First-principles data

With r2SCAN+SOC, we obtain for intermetallic RhPt3 (111) (space group Pm-3m) (9.0 Å thin film) (remark: doubtful) an electronic density of states near the Fermi level (within about 0.2 eV) of 1.716 states/eV per atom.
Calculations on a (11-20) surface slab of lanthanum iron silicide LaFe2Si (slab thickness of about 8 Å, indexed in the ordered cell, Fe atoms nearest the surface replaced with Ni) with HSE12s yield an electronic density of states near the Fermi level (within about 0.2 eV) of 0.481 states/eV per atom, a spin polarisation in the vicinity of the Fermi level of -8.95 % and a max. atomic spin moment m_s of 2.922 μ_B.
Calculations on a neutral Ti vacancy in Ti3Co2Al3 (space group P-62m) (24-atom cell) with HSE06 yield an electronic density of states near the Fermi level (within about 0.4 eV) of 0.452 states/eV per atom.
With r2SCAN+SOC, we obtain for a neutral missing copper atom (VCu) in intermetallic Mo5CuAl2 (space group P-4m2) (cell size N_atoms = 32) an electronic density of states near the Fermi level (within about 0.4 eV) of 0.580 states/eV per atom.
With HSE06+D3(BJ), we obtain for Sc substituting for Ta (next to 3 S and 3 Se) in Hf2Ta2SSe7 (space group P3m1) (1 in 6) an electronic density of states near the Fermi level (within about 0.4 eV) of 0.273 states/eV per atom.
Calculations on the (10-11) surface of TiAg2 (space group P6/mmm) (6.7 Å film) with rev-vdW-DF2 yield a work function Φ of 4.64 eV.
With r2SCAN+SOC, we obtain for Si substituting for P in AgIn3P2Te2 (space group P-4m2) (1 in 8) (remark: doubtful: it includes the strain energy of another functional's geometry) an energy of substitution of 1.27 eV.
With PBEsol, we obtain for a (110)-oriented surface of barium tin telluride BaSn2Te3 (space group Pmc2_1) (12.3 Å thin film) an E_vac − E_CBM of 4.19 eV.